crystal  symmetry  case  theory  result
WGeSi  #107  (110) surface, 11.5 Å thin film  DFT-PBE  electronic DOS in a window of about ±0.2 eV centered on the Fermi energy 0.614 states/eV per atom
In$_2$Ga$_2$Se$_3$Te  #156  -  DFT (LDA)  calculated HOMO-LUMO gap 0.033 eV